First-principles data

## Si₂Cl₆ on chlorinated monoclinic HfO₂(1̄11) with 2.3 terminal and 6.9 bridging Cl per nm², non-dissociative adsorption, θ = 0.76 nm⁻²
RPBE-D3//r2SCAN+rVV10 results
remark: not checked against measurements
adsorption energy (negative if bound): -0.42 eV

## the gas-phase silylation SiH(N(CH3)2)3 + SiH4 → CH3N(CH3)Si(N(CH3)2)(SiH3)N(CH3)CH3 + H2
transition-state theory with Eckart tunneling on PBE0-D3(BJ)//ωB97X-D3(BJ) results
remark: not checked against measurements
log10 of the rate constant in cm³ molecule⁻¹ s⁻¹ (100 °C, high-pressure limit): -49.3
log10 of the rate constant in cm³ molecule⁻¹ s⁻¹ (200 °C, high-pressure limit): -42.0
log10 of the rate constant in cm³ molecule⁻¹ s⁻¹ (300 °C, high-pressure limit): -37.0
log10 of the rate constant in cm³ molecule⁻¹ s⁻¹ (400 °C, high-pressure limit): -33.5

## freestanding rutile-type TiO₂ (P42/mnm) nanosheet with (101) faces and a thickness of 6 cation layers, (2×1) surface cell, 2 × (O → NH) substitution per face per 50 Å²
r2SCAN+rVV10 results
remark: the same calculation in HSE06 missed its lab check; sensitive to the arrangement of H; the k-mesh can miss a band edge
ionisation energy (from the bulk band edge, mean of both faces): 6.59 eV

## Mo(cyclo[CCHCHCHCH])CpCl2 adsorbed on Mo(110)
optB88-vdW//rev-vdW-DF2 results
remark: the same calculation in rev-vdW-DF2 missed its lab check; some starts fell apart, so it may be short-lived
formation energy (against Mo(s), CH4(g), HCl(g) and H2(g)): 4.48 eV

## a-InZnO (In:Zn = 1:3), Zn atom (bonded to 4 O; 3.93 Å from the defect) at interstitial H (charge -1; as H on metal; nearest metals Zn at 1.6 Å, Zn at 1.9 Å, In at 2.9 Å, Zn at 3.0 Å and Zn at 3.0 Å)
r2SCAN results
remark: such values missed their lab check; a learned potential made the glass; usually not the lowest form at this charge; the sign means little, as η is near 1
quadrupole coupling C_Q of ⁶⁷Zn: 21.7 MHz
field-gradient asymmetry η: 0.95

## clean W(110) surface, reaction WOCl4 → WOCl3* + Cl* at a full inhibitor layer of butanethiol (bound by BuSH → C4H9* + S* + ½ H2; 2.7 per nm²), less one molecule per cell,, 10 Pa gas pressure, 1.48 nm² cell
transition-state theory on r2SCAN+rVV10 results
remark: not checked against measurements; an unconfirmed saddle; the product can fall back, so it assumes a further step that takes 1 s; with estimated vibrations
log10 of the net rate per site in s⁻¹, ignoring competing reactions (250 °C): 3.2
log10 of the net rate per site in s⁻¹, ignoring competing reactions (400 °C): 2.5
log10 of the net rate per site in s⁻¹, ignoring competing reactions (550 °C): 2.0

## aqueous cleavage of the Hf-N bond of Hf(NH2)3-NHHf(NH2)3 (a cluster model of a nitrogen-rich nitride of Hf) by HCl, route starting with metal binding of the new group, in 1 M pre-associated etchant with 3 extra explicit solvent waters
PBE0-D3(BJ)/SMD//B3LYP-D4 results
remark: this method missed its lab check; includes the metal's uptake of water; the metal may hold too few waters; forms with a further bridge, which can be much lower, were left out
Gibbs energy of the reactant complex relative to the separated reactants (25 °C): -408.9 kJ/mol
Gibbs energy of the intermediate relative to the separated reactants (with the bond whole and a new group other than water on the metal, 25 °C): -428.2 kJ/mol
Gibbs energy of the product complex relative to the separated reactants (25 °C): -382.9 kJ/mol

## stepped Si(001)-(2×1) with rebonded SB steps, H-terminated except at the reaction site, reaction GeH4(g) → GeH3* + H* (dissociative adsorption) at two neighbouring rebonded atoms at a step's foot (bare Si and bare Si), 4.73 nm² supercell
r2SCAN+rVV10 results
zero-point correction to the activation barrier (from the adsorbed state): -0.04 eV
zero-point correction to the transition-state energy (relative to the separated reactants): -0.02 eV
zero-point correction to the adsorption energy before reaction: 0.01 eV

## gas-phase reaction GaH2 → GaH + H
CCSD(T)//PBE0-D3(BJ) results
remark: not checked against measurements
bond dissociation enthalpy at 298 K: 158.3 kJ/mol

## alpha-tellurium(IV) oxide (P4₁2₁2), H_O center
DD-RSH-CAM results
remark: the host's gap may be too wide; this method missed its lab check
transition level above valence band (+1/-1): 3.21 eV
transition level below conduction band (+1/-1): 1.72 eV

## non-crystalline In–Ga–Zn oxide with [In]:[Ga]:[Zn] = 2:1:1, Zn atom (bonded to 4 O; to 5 O without the defect; 2.01 Å from the defect) at an O vacancy holding two H (charge +2; as one H on metal and a hydroxyl; the missing O was bonded to 1 In, 1 Ga and 2 Zn; nearest metals In at 1.8 Å, Zn at 2.0 Å, Zn at 2.2 Å, Ga at 2.4 Å and Zn at 3.6 Å)
LAK on r2SCAN geometries results
remark: such values missed their lab check; a learned potential made the glass
quadrupole coupling C_Q of ⁶⁷Zn: -17.0 MHz

## ZrCp(NMe2)3 adsorbed on TiN(111), with a full layer of O in the places of the next N, and H on one O in three, non-dissociative adsorption, θ = 0.62 nm⁻²
r2SCAN+rVV10 results
remark: an idealized termination; at best metastable, as a reacted form is lower in r2SCAN+rVV10
shortest nonbonded distance from adsorbate C to surface H: 2.32 Å
largest change in Zr-C bond length on adsorption: 0.052 Å
largest change in Zr-N bond length on adsorption: -0.013 Å
largest change in C-C bond length on adsorption: 0.011 Å

## Al in place of one Si atom in the top plane of the Si-terminated C49-TiSi2(021) surface, axes a < c < b
RPBE on rescaled rev-vdW-DF2 geometries results
remark: the same calculation in rev-vdW-DF2 missed its lab check on pure metals; the real surface would probably be partly covered by its own adatoms; metastable, as the impurity lies lower away from the site
substitution energy (Al taken from solid Al, Si returned to solid Si): 0.33 eV
segregation energy (from the like site 5.4 Å deep, negative if this site is favored): 0.02 eV

## non-crystalline In–Ga–Zn oxide with [In]:[Ga]:[Zn] = 5:1:3, O atom (bonded to 3 In; 3.06 Å from the defect) at interstitial H (charge +1; as a hydroxyl; nearest metals In at 2.5 Å, In at 2.5 Å, In at 3.0 Å, In at 3.0 Å and In at 3.0 Å)
HSE06 on r2SCAN geometries results
remark: such values missed their lab check; a learned potential made the glass
quadrupole coupling C_Q of ¹⁷O: 6.65 MHz

## Al₂SiO₅ film on the GaN(0001) substrate, O atom (bonded to 4 Al at 1.89 to 2.01 Å; 4.7 Å into the amorphous Al2SiO5 from the interface at the N face (000-1) of GaN) in a stack
HSE06 ΔSCF results
remark: atoms' shifts narrowly missed their lab check; one small model of the interface
core-level O 1s binding-energy shift (relative to the mean line inside the amorphous Al2SiO5): 1.43 eV

## gaseous Nb(OEt)4⁻, singlet, anion of: tetraethoxoniobium
ωB97X-D3(BJ) results
zero-point energy: 7.615 eV